{"formula": "LaSmO2Te", "sg": "P3m1", "case": "temperature: 300", "xc": "r²SCAN", "max. principal κL (300 K, BTE, r2SCAN) [W m-1 K-1]": 8.01, "mean κ_lat at 300 K with no phonon–isotope scattering (r2SCAN phonon BTE) [W m-1 K-1]": 7.81, "4ph scattering rate Γ_4ph normalised by the total rate for heat-carrying modes at 300 K (BTE with r2SCAN force constants) [%]": 6.0, "κ-weighted median phonon MFP (r2SCAN, BTE, 300 K) [nm]": 30.6, "BTE-calculated LTC along the a axis at 300 K using r2SCAN [W m-1 K-1]": 7.41, "κph(300 K) parallel to b from the Peierls–Boltzmann equation at the r²SCAN level [W m-1 K-1]": 7.41}
{"formula": "O4SiZr", "sg": "Cmcm", "case": "temperature: 300", "xc": "r²SCAN", "max. principal κL (300 K, BTE, r2SCAN) [W m-1 K-1]": 8.16, "mean κ_lat at 300 K with no phonon–isotope scattering (r2SCAN phonon BTE) [W m-1 K-1]": 6.56, "4ph scattering rate Γ_4ph normalised by the total rate for heat-carrying modes at 300 K (BTE with r2SCAN force constants) [%]": 9.7, "κ-weighted median phonon MFP (r2SCAN, BTE, 300 K) [nm]": 17.6, "BTE-calculated LTC along the a axis at 300 K using r2SCAN [W m-1 K-1]": 7.52, "κph(300 K) parallel to b from the Peierls–Boltzmann equation at the r²SCAN level [W m-1 K-1]": 3.84, "experimental value": "O4SiZr (zircon, I41/amd): thermal conductivity 0.0401 W/(cm K) (single crystal, in the basal plane, 318.7 K, natural crystal with some impurity)"}
{"formula": "ISbSr2", "sg": "R-3m", "case": "temperature: 300", "xc": "r²SCAN+rVV10", "max. principal κL (300 K, BTE, r2SCAN) [W m-1 K-1]": 1.33, "mean κ_lat at 300 K with no phonon–isotope scattering (r2SCAN phonon BTE) [W m-1 K-1]": 1.23, "4ph scattering rate Γ_4ph normalised by the total rate for heat-carrying modes at 300 K (BTE with r2SCAN force constants) [%]": 15.9, "κ-weighted median phonon MFP (r2SCAN, BTE, 300 K) [nm]": 12.8, "BTE-calculated LTC along the a axis at 300 K using r2SCAN [W m-1 K-1]": 1.33, "κph(300 K) parallel to b from the Peierls–Boltzmann equation at the r²SCAN level [W m-1 K-1]": 1.33}
{"formula": "GeAs", "sg": "Pbam", "case": "temperature: 300", "xc": "r²SCAN", "max. principal κL (300 K, BTE, r2SCAN) [W m-1 K-1]": 35.51, "mean κ_lat at 300 K with no phonon–isotope scattering (r2SCAN phonon BTE) [W m-1 K-1]": 16.74, "4ph scattering rate Γ_4ph normalised by the total rate for heat-carrying modes at 300 K (BTE with r2SCAN force constants) [%]": 6.7, "κ-weighted median phonon MFP (r2SCAN, BTE, 300 K) [nm]": 186.7, "BTE-calculated LTC along the a axis at 300 K using r2SCAN [W m-1 K-1]": 4.98, "κph(300 K) parallel to b from the Peierls–Boltzmann equation at the r²SCAN level [W m-1 K-1]": 7.37}
{"formula": "Lu6O12Tc", "sg": "R-3", "case": "temperature: 300", "xc": "r²SCAN", "remark": "without scattering by spins", "max. principal κL (300 K, BTE, r2SCAN) [W m-1 K-1]": 2.64, "mean κ_lat at 300 K with no phonon–isotope scattering (r2SCAN phonon BTE) [W m-1 K-1]": 2.25, "BTE-calculated LTC along the a axis at 300 K using r2SCAN [W m-1 K-1]": 2.06, "κph(300 K) parallel to b from the Peierls–Boltzmann equation at the r²SCAN level [W m-1 K-1]": 2.06, "c-axis lattice thermal conductivity at 300 K from the Boltzmann transport equation with r2SCAN [W m-1 K-1]": 2.64}
{"formula": "Mg4TeSe3", "sg": "R3m", "xc": "r²SCAN+rVV10", "max. principal κL (300 K, BTE, r2SCAN) [W m-1 K-1]": 13.35}
{"formula": "Sr3Hg3Sb4", "sg": "I-43d", "case": "temperature: 300", "xc": "r²SCAN", "max. principal κL (300 K, BTE, r2SCAN) [W m-1 K-1]": 0.46, "mean κ_lat at 300 K with no phonon–isotope scattering (r2SCAN phonon BTE) [W m-1 K-1]": 0.47, "4ph scattering rate Γ_4ph normalised by the total rate for heat-carrying modes at 300 K (BTE with r2SCAN force constants) [%]": 19.2, "κ-weighted median phonon MFP (r2SCAN, BTE, 300 K) [nm]": 15.7, "BTE-calculated LTC along the a axis at 300 K using r2SCAN [W m-1 K-1]": 0.46, "κph(300 K) parallel to b from the Peierls–Boltzmann equation at the r²SCAN level [W m-1 K-1]": 0.46}
{"formula": "Ga2Te5", "sg": "C2/m", "case": "temperature: 300", "xc": "r²SCAN+rVV10", "max. principal κL (300 K, BTE, r2SCAN) [W m-1 K-1]": 6.12, "mean κ_lat at 300 K with no phonon–isotope scattering (r2SCAN phonon BTE) [W m-1 K-1]": 2.88, "4ph scattering rate Γ_4ph normalised by the total rate for heat-carrying modes at 300 K (BTE with r2SCAN force constants) [%]": 10.0, "κ-weighted median phonon MFP (r2SCAN, BTE, 300 K) [nm]": 26.6, "BTE-calculated LTC along the a axis at 300 K using r2SCAN [W m-1 K-1]": 1.58, "κph(300 K) parallel to b from the Peierls–Boltzmann equation at the r²SCAN level [W m-1 K-1]": 6.12}
{"formula": "As2GaGeNaSi2", "sg": "R3m", "case": "temperature: 300", "xc": "r²SCAN+rVV10", "max. principal κL (300 K, BTE, r2SCAN) [W m-1 K-1]": 11.48, "mean κ_lat at 300 K with no phonon–isotope scattering (r2SCAN phonon BTE) [W m-1 K-1]": 8.46, "4ph scattering rate Γ_4ph normalised by the total rate for heat-carrying modes at 300 K (BTE with r2SCAN force constants) [%]": 16.7, "κ-weighted median phonon MFP (r2SCAN, BTE, 300 K) [nm]": 30.2, "BTE-calculated LTC along the a axis at 300 K using r2SCAN [W m-1 K-1]": 11.48, "κph(300 K) parallel to b from the Peierls–Boltzmann equation at the r²SCAN level [W m-1 K-1]": 11.48}
{"formula": "Mo2O16TaY5", "sg": "P2/c", "case": "temperature: 300", "xc": "r²SCAN", "max. principal κL (300 K, BTE, r2SCAN) [W m-1 K-1]": 2.92, "mean κ_lat at 300 K with no phonon–isotope scattering (r2SCAN phonon BTE) [W m-1 K-1]": 2.21, "4ph scattering rate Γ_4ph normalised by the total rate for heat-carrying modes at 300 K (BTE with r2SCAN force constants) [%]": 7.0, "κ-weighted median phonon MFP (r2SCAN, BTE, 300 K) [nm]": 12.5, "BTE-calculated LTC along the a axis at 300 K using r2SCAN [W m-1 K-1]": 2.21, "κph(300 K) parallel to b from the Peierls–Boltzmann equation at the r²SCAN level [W m-1 K-1]": 1.72}
{"formula": "Al6As4O15", "sg": "P-1", "case": "temperature: 300", "xc": "r²SCAN", "max. principal κL (300 K, BTE, r2SCAN) [W m-1 K-1]": 20.85, "mean κ_lat at 300 K with no phonon–isotope scattering (r2SCAN phonon BTE) [W m-1 K-1]": 13.64, "4ph scattering rate Γ_4ph normalised by the total rate for heat-carrying modes at 300 K (BTE with r2SCAN force constants) [%]": 4.7, "κ-weighted median phonon MFP (r2SCAN, BTE, 300 K) [nm]": 118.7, "BTE-calculated LTC along the a axis at 300 K using r2SCAN [W m-1 K-1]": 20.84, "κph(300 K) parallel to b from the Peierls–Boltzmann equation at the r²SCAN level [W m-1 K-1]": 15.99}
{"formula": "wurtzite MgS", "case": "temperature: 300", "xc": "r²SCAN", "max. principal κL (300 K, BTE, r2SCAN) [W m-1 K-1]": 42.14, "mean κ_lat at 300 K with no phonon–isotope scattering (r2SCAN phonon BTE) [W m-1 K-1]": 43.03, "4ph scattering rate Γ_4ph normalised by the total rate for heat-carrying modes at 300 K (BTE with r2SCAN force constants) [%]": 13.8, "κ-weighted median phonon MFP (r2SCAN, BTE, 300 K) [nm]": 69.2, "BTE-calculated LTC along the a axis at 300 K using r2SCAN [W m-1 K-1]": 39.85, "κph(300 K) parallel to b from the Peierls–Boltzmann equation at the r²SCAN level [W m-1 K-1]": 39.85}
{"formula": "BO3Rh", "sg": "P6_322", "xc": "r²SCAN", "max. principal κL (300 K, BTE, r2SCAN) [W m-1 K-1]": 46.59, "phonon thermal conductivity divided by linear expansion coefficient at 300 K from r2SCAN [MW/m]": 10.17}
{"formula": "ZnInAl3As4Se", "sg": "R3m", "case": "temperature: 300", "xc": "r²SCAN", "max. principal κL (300 K, BTE, r2SCAN) [W m-1 K-1]": 18.39, "mean κ_lat at 300 K with no phonon–isotope scattering (r2SCAN phonon BTE) [W m-1 K-1]": 15.46, "4ph scattering rate Γ_4ph normalised by the total rate for heat-carrying modes at 300 K (BTE with r2SCAN force constants) [%]": 10.3, "κ-weighted median phonon MFP (r2SCAN, BTE, 300 K) [nm]": 106.9, "BTE-calculated LTC along the a axis at 300 K using r2SCAN [W m-1 K-1]": 18.39, "κph(300 K) parallel to b from the Peierls–Boltzmann equation at the r²SCAN level [W m-1 K-1]": 18.39}
{"formula": "TaCu3Po4", "sg": "Fmm2", "xc": "r²SCAN", "max. principal κL (300 K, BTE, r2SCAN) [W m-1 K-1]": 1.56}
{"formula": "CsNbO5Ti", "sg": "Pnma", "case": "temperature: 300", "xc": "r²SCAN+rVV10", "max. principal κL (300 K, BTE, r2SCAN) [W m-1 K-1]": 4.96, "mean κ_lat at 300 K with no phonon–isotope scattering (r2SCAN phonon BTE) [W m-1 K-1]": 2.69, "4ph scattering rate Γ_4ph normalised by the total rate for heat-carrying modes at 300 K (BTE with r2SCAN force constants) [%]": 6.8, "κ-weighted median phonon MFP (r2SCAN, BTE, 300 K) [nm]": 8.0, "BTE-calculated LTC along the a axis at 300 K using r2SCAN [W m-1 K-1]": 1.97, "κph(300 K) parallel to b from the Peierls–Boltzmann equation at the r²SCAN level [W m-1 K-1]": 4.96}
{"formula": "LiZn14Pd4AlO20", "sg": "P-42m", "case": "temperature: 300, grain: 20", "xc": "r²SCAN", "max. principal κL (300 K, BTE, r2SCAN) [W m-1 K-1]": 20.55, "mean κ_lat at 300 K with no phonon–isotope scattering (r2SCAN phonon BTE) [W m-1 K-1]": 18.41, "4ph scattering rate Γ_4ph normalised by the total rate for heat-carrying modes at 300 K (BTE with r2SCAN force constants) [%]": 9.6, "κ-weighted median phonon MFP (r2SCAN, BTE, 300 K) [nm]": 64.2, "BTE-calculated LTC along the a axis at 300 K using r2SCAN [W m-1 K-1]": 20.55, "κph(300 K) parallel to b from the Peierls–Boltzmann equation at the r²SCAN level [W m-1 K-1]": 20.55}
{"formula": "ordered Ga0.5Al0.5Sb", "sg": "R3m", "xc": "r²SCAN+rVV10", "max. principal κL (300 K, BTE, r2SCAN) [W m-1 K-1]": 41.18}
{"formula": "PSY", "sg": "Pnma", "xc": "r²SCAN", "max. principal κL (300 K, BTE, r2SCAN) [W m-1 K-1]": 8.73}
{"formula": "MgCdZnAs2", "sg": "I41/acd", "case": "temperature: 300", "xc": "r²SCAN+rVV10", "max. principal κL (300 K, BTE, r2SCAN) [W m-1 K-1]": 1.09, "mean κ_lat at 300 K with no phonon–isotope scattering (r2SCAN phonon BTE) [W m-1 K-1]": 1.06, "4ph scattering rate Γ_4ph normalised by the total rate for heat-carrying modes at 300 K (BTE with r2SCAN force constants) [%]": 10.1, "κ-weighted median phonon MFP (r2SCAN, BTE, 300 K) [nm]": 76.3, "BTE-calculated LTC along the a axis at 300 K using r2SCAN [W m-1 K-1]": 1.09, "κph(300 K) parallel to b from the Peierls–Boltzmann equation at the r²SCAN level [W m-1 K-1]": 1.09}
{"formula": "BBe3CuS5", "sg": "C222_1", "case": "temperature: 300", "xc": "r²SCAN", "max. principal κL (300 K, BTE, r2SCAN) [W m-1 K-1]": 20.76, "mean κ_lat at 300 K with no phonon–isotope scattering (r2SCAN phonon BTE) [W m-1 K-1]": 19.08, "4ph scattering rate Γ_4ph normalised by the total rate for heat-carrying modes at 300 K (BTE with r2SCAN force constants) [%]": 6.4, "κ-weighted median phonon MFP (r2SCAN, BTE, 300 K) [nm]": 239.4, "BTE-calculated LTC along the a axis at 300 K using r2SCAN [W m-1 K-1]": 15.29, "κph(300 K) parallel to b from the Peierls–Boltzmann equation at the r²SCAN level [W m-1 K-1]": 20.09}
{"formula": "Cs2I4Nd2O6SeTe", "sg": "P2_1/m", "case": "temperature: 300", "xc": "r²SCAN", "max. principal κL (300 K, BTE, r2SCAN) [W m-1 K-1]": 0.45, "mean κ_lat at 300 K with no phonon–isotope scattering (r2SCAN phonon BTE) [W m-1 K-1]": 0.38, "4ph scattering rate Γ_4ph normalised by the total rate for heat-carrying modes at 300 K (BTE with r2SCAN force constants) [%]": 25.0, "κ-weighted median phonon MFP (r2SCAN, BTE, 300 K) [nm]": 1.7, "BTE-calculated LTC along the a axis at 300 K using r2SCAN [W m-1 K-1]": 0.45, "κph(300 K) parallel to b from the Peierls–Boltzmann equation at the r²SCAN level [W m-1 K-1]": 0.45}
{"formula": "ThVN3", "sg": "C2/c", "case": "temperature: 300", "xc": "r²SCAN", "max. principal κL (300 K, BTE, r2SCAN) [W m-1 K-1]": 5.31, "mean κ_lat at 300 K with no phonon–isotope scattering (r2SCAN phonon BTE) [W m-1 K-1]": 3.69, "4ph scattering rate Γ_4ph normalised by the total rate for heat-carrying modes at 300 K (BTE with r2SCAN force constants) [%]": 8.8, "κ-weighted median phonon MFP (r2SCAN, BTE, 300 K) [nm]": 10.0, "BTE-calculated LTC along the a axis at 300 K using r2SCAN [W m-1 K-1]": 2.93, "κph(300 K) parallel to b from the Peierls–Boltzmann equation at the r²SCAN level [W m-1 K-1]": 2.85}
{"formula": "ordered K0.5Na0.5GaSb4", "sg": "Pmn2_1", "case": "temperature: 300", "xc": "r²SCAN+rVV10", "max. principal κL (300 K, BTE, r2SCAN) [W m-1 K-1]": 1.61, "mean κ_lat at 300 K with no phonon–isotope scattering (r2SCAN phonon BTE) [W m-1 K-1]": 0.80, "4ph scattering rate Γ_4ph normalised by the total rate for heat-carrying modes at 300 K (BTE with r2SCAN force constants) [%]": 18.4, "κ-weighted median phonon MFP (r2SCAN, BTE, 300 K) [nm]": 9.7, "BTE-calculated LTC along the a axis at 300 K using r2SCAN [W m-1 K-1]": 1.61, "κph(300 K) parallel to b from the Peierls–Boltzmann equation at the r²SCAN level [W m-1 K-1]": 0.37}
{"formula": "Ag3B5O9", "sg": "P2_12_12_1", "case": "temperature: 300", "xc": "r²SCAN", "max. principal κL (300 K, BTE, r2SCAN) [W m-1 K-1]": 1.38, "mean κ_lat at 300 K with no phonon–isotope scattering (r2SCAN phonon BTE) [W m-1 K-1]": 1.16, "4ph scattering rate Γ_4ph normalised by the total rate for heat-carrying modes at 300 K (BTE with r2SCAN force constants) [%]": 10.6, "κ-weighted median phonon MFP (r2SCAN, BTE, 300 K) [nm]": 1.1, "BTE-calculated LTC along the a axis at 300 K using r2SCAN [W m-1 K-1]": 1.38, "κph(300 K) parallel to b from the Peierls–Boltzmann equation at the r²SCAN level [W m-1 K-1]": 0.78}
{"formula": "ordered CdSiAs0.5P1.5", "sg": "C2", "xc": "r²SCAN", "max. principal κL (300 K, BTE, r2SCAN) [W m-1 K-1]": 10.55}
{"formula": "ordered Si3Sb1.5As0.5", "sg": "Pm", "case": "temperature: 300", "xc": "r²SCAN+rVV10", "max. principal κL (300 K, BTE, r2SCAN) [W m-1 K-1]": 33.39, "mean κ_lat at 300 K with no phonon–isotope scattering (r2SCAN phonon BTE) [W m-1 K-1]": 18.05, "4ph scattering rate Γ_4ph normalised by the total rate for heat-carrying modes at 300 K (BTE with r2SCAN force constants) [%]": 8.1, "κ-weighted median phonon MFP (r2SCAN, BTE, 300 K) [nm]": 161.0, "BTE-calculated LTC along the a axis at 300 K using r2SCAN [W m-1 K-1]": 15.98, "κph(300 K) parallel to b from the Peierls–Boltzmann equation at the r²SCAN level [W m-1 K-1]": 33.39}
{"formula": "AgCu2Se4V", "sg": "P-42m", "case": "temperature: 300", "xc": "r²SCAN", "max. principal κL (300 K, BTE, r2SCAN) [W m-1 K-1]": 4.04, "mean κ_lat at 300 K with no phonon–isotope scattering (r2SCAN phonon BTE) [W m-1 K-1]": 3.59, "4ph scattering rate Γ_4ph normalised by the total rate for heat-carrying modes at 300 K (BTE with r2SCAN force constants) [%]": 17.4, "κ-weighted median phonon MFP (r2SCAN, BTE, 300 K) [nm]": 103.3, "BTE-calculated LTC along the a axis at 300 K using r2SCAN [W m-1 K-1]": 4.04, "κph(300 K) parallel to b from the Peierls–Boltzmann equation at the r²SCAN level [W m-1 K-1]": 4.04}
{"formula": "Cs2InSb2", "sg": "Pnma", "case": "temperature: 300", "xc": "r²SCAN+rVV10", "max. principal κL (300 K, BTE, r2SCAN) [W m-1 K-1]": 0.31, "mean κ_lat at 300 K with no phonon–isotope scattering (r2SCAN phonon BTE) [W m-1 K-1]": 0.29, "4ph scattering rate Γ_4ph normalised by the total rate for heat-carrying modes at 300 K (BTE with r2SCAN force constants) [%]": 13.4, "κ-weighted median phonon MFP (r2SCAN, BTE, 300 K) [nm]": 11.9, "BTE-calculated LTC along the a axis at 300 K using r2SCAN [W m-1 K-1]": 0.30, "κph(300 K) parallel to b from the Peierls–Boltzmann equation at the r²SCAN level [W m-1 K-1]": 0.31}
{"formula": "CdCl2", "sg": "R-3m", "case": "temperature: 300", "xc": "r²SCAN+rVV10", "max. principal κL (300 K, BTE, r2SCAN) [W m-1 K-1]": 3.71, "mean κ_lat at 300 K with no phonon–isotope scattering (r2SCAN phonon BTE) [W m-1 K-1]": 2.81, "4ph scattering rate Γ_4ph normalised by the total rate for heat-carrying modes at 300 K (BTE with r2SCAN force constants) [%]": 12.7, "κ-weighted median phonon MFP (r2SCAN, BTE, 300 K) [nm]": 19.9, "BTE-calculated LTC along the a axis at 300 K using r2SCAN [W m-1 K-1]": 3.71, "κph(300 K) parallel to b from the Peierls–Boltzmann equation at the r²SCAN level [W m-1 K-1]": 3.71}
{"formula": "CaO6Pt3", "sg": "C2/m", "xc": "r²SCAN", "max. principal κL (300 K, BTE, r2SCAN) [W m-1 K-1]": 26.75, "phonon thermal conductivity divided by linear expansion coefficient at 300 K from r2SCAN [MW/m]": 2.86}
{"formula": "AsAuBa2", "sg": "R-3m", "xc": "r²SCAN+rVV10", "max. principal κL (300 K, BTE, r2SCAN) [W m-1 K-1]": 1.46}